DFT-HSE06 gives orthorhombic MnO(SO4) [Pnma] a calculated direct band gap of 2.07 eV.

DFT-HSE06 predicts that monoclinic Rb2CrNpS4 [P2/m] has a calculated direct band gap of 0.68 eV.

DFT-HSE06 gives triclinic C9H17NO3 [P-1] a calculated direct band gap of 6.26 eV and a calculated fundamental gap including spin–orbit effects of 6.23 eV.

DFT-HSE06 gives KEu(NH2)3 [P21/c] a calculated direct band gap of 0.71 eV.

DFT-HSE06 predicts that Tl3Nd2NpS6 [C2/m] (remark: 4f levels left out) has a calculated direct band gap of 2.32 eV.

DFT-HSE06 predicts that monoclinic Mg3Mn2Si4O14 [C2/c] has a calculated direct band gap of 3.99 eV.

DFT-r2SCAN predicts that Ac(CN2)Cl [P21/m] has a calculated direct band gap of 4.66 eV and a calculated fundamental gap including spin–orbit effects of 4.31 eV.

DFT-HSE06 gives triclinic LiCa2HgF8 [P-1] a calculated direct band gap of 1.93 eV and a calculated fundamental gap including spin–orbit effects of 1.83 eV.

r2SCAN+rVV10 predicts that triclinic AgTeI3 [P1] has a calculated direct band gap of 0.99 eV and a calculated fundamental gap including spin–orbit effects of 0.80 eV.

DFT-HSE06 gives monoclinic BaGaH4I [C2/m] a calculated direct band gap of 4.18 eV, a calculated fundamental gap including spin–orbit effects of 3.90 eV and a calculated lowest direct energy gap with spin–orbit effects of 4.02 eV.

DFT-HSE06 gives orthorhombic CsMgCd3As3 [Pmm2] a calculated direct band gap of 1.16 eV and a calculated fundamental gap including spin–orbit effects of 1.08 eV.

DFT-HSE06 gives monoclinic Rb2Li2GeS4 [C2/c] a calculated direct band gap of 3.83 eV and a calculated fundamental gap including spin–orbit effects of 3.83 eV.